Simulation summary

crystal	system	functional	remark	segregation energy from the same sort of site in bulk NiSi (negative if bound) (most stable site) [eV]
Si on the Ni site at the (111) twin boundary in MnP-type NiSi	solute coverage 0.88 atoms/nm²	DFT-PBEsol	not checked against measurements	-1.43